Simulation summary

Fe4CoGa (P4/mmm), (101) surface plane, d_slab = 10.8 Å
functional: r²SCAN
workfunction: 4.03 eV

TaPt2, (001)-oriented film, ~10 Å thick, outermost Pt replaced by Ni
functional: HSE
workfunction: 4.53 eV

La2RhSn4 (Amm2), (010) surface plane, d_slab = 6.9 Å
functional: GGA-PBEsol
remark: doubtful: the cell's symmetry or starting geometry may have kept it from a lower structure
workfunction: 3.76 eV

Ca5Ag4Zn, (101)-oriented film, approximately 7 Å thick, {510} in cubic notation
functional: GGA-PBEsol
workfunction: 3.27 eV

Pt4PdZn5 (P4/mmm), (110) surface plane, d_slab = 4.0 Å
functional: HSE
workfunction: 4.72 eV

Ti4MoCo3 (P4/mmm), (110) surface plane, d_slab = 6.4 Å
functional: HSE12
workfunction: 4.43 eV

Zr3Se4, (001)-oriented film, roughly 12 angstroms thick
functional: BEEF-vdW
workfunction: 4.94 eV

V7W2Mo2 (C2/m), (100) surface, 16.2 Å film
functional: HSE
workfunction: 3.39 eV

CaRhCoP2 (I-4m2), (100) surface, 7.8 Å film
functional: optPBE-vdW
workfunction: 4.30 eV

HfPo (P6_3/mmc), (11-20) surface plane, d_slab = 3.7 Å
functional: HSE
workfunction: 3.58 eV

SrY4Rh5 (P4/mmm), (110) surface, 7.2 Å film
functional: HSE
workfunction: 3.54 eV

Zr5In3, (110)-oriented film, ~8 Å slab cut parallel to {101} of the tetragonal parent structure, with Ga occupying the outermost In sites
functional: r²SCAN
workfunction: 3.99 eV

TiPdNiAu, (100) film, about 8 Å thick, with Cu for the outermost Au
functional: r²SCAN
remark: doubtful: the cells may be in different spin or electronic states, so their differences needn't come from the stated change
workfunction: 4.25 eV

La2PtPd2 (Immm), (001) surface plane, d_slab = 12.1 Å
functional: vdW-DF3-opt2
workfunction: 2.68 eV

Ba4PBiO (I4mm), (100) surface plane, d_slab = 7.7 Å
functional: r2SCAN+rVV10
workfunction: 2.61 eV

NbNiCuAl (F-43m), (110) surface plane, d_slab = 8.5 Å
functional: r2SCAN+rVV10
workfunction: 4.73 eV

ordered Ta0.5Nb0.5C (I4_1/amd), (101) surface plane, d_slab = 11.9 Å
functional: optB88-vdW
workfunction: 4.08 eV

MgScCu2Ga2 (P-3m1), (11-20) surface plane, d_slab = 6.4 Å
functional: DFT-LDA
workfunction: 4.56 eV

TiCoNi4Al4 (Cm), (010) surface plane, d_slab = 8.1 Å
functional: HSE
workfunction: 4.79 eV

HfCo6Zn5 (Cmmm), (010) surface plane, d_slab = 12.2 Å
functional: r²SCAN
remark: doubtful: the cells may be in different spin or electronic states, so their differences needn't come from the stated change
workfunction: 4.70 eV

Y8IrZn2 (C2/m), (100) surface plane, d_slab = 8.4 Å
functional: vdW-DF3-opt1
workfunction: 3.35 eV

PdSnSe2 (R-3m), (11-20) surface plane, d_slab = 5.9 Å
functional: SCAN+rVV10
workfunction: 4.74 eV

TiPt7 (I4/mmm), (100) surface plane, d_slab = 3.9 Å
functional: DFT-LDA
workfunction: 5.60 eV

SrAgIn (P-62m), (10-10) surface plane, d_slab = 6.7 Å
functional: EV93
workfunction: 2.22 eV

ordered Hf0.75Zr0.25STe (Pm), nanosheet, 2L
functional: rev-vdW-DF2
remark: doubtful
workfunction: 5.11 eV

Ni3Fe (P4/mmm), (110) surface, 7.0 Å film
functional: optB86b-vdW
workfunction: 4.92 eV

Fe7Ir (I4/mmm), (100) surface plane, d_slab = 8.0 Å
functional: r²SCAN
workfunction: 4.86 eV

Ca2Ir2Ni (Immm), (100) surface plane, d_slab = 6.5 Å
functional: GGA-PBEsol
workfunction: 3.60 eV

PdCu3Ga3 (P63/m), (0001) surface, 6.3 Å film
functional: GGA-PBEsol
workfunction: 4.58 eV

CoNi2InSb (P-6m2), (11-20) surface plane, d_slab = 4.1 Å
functional: r²SCAN
workfunction: 4.42 eV

TaRhGe (Pnma), (010) surface plane, d_slab = 7.7 Å
functional: r²SCAN
workfunction: 4.71 eV

Mg3RhAl3Si2 (P-62m), (10-10) surface plane, d_slab = 11.6 Å
functional: r²SCAN
workfunction: 3.94 eV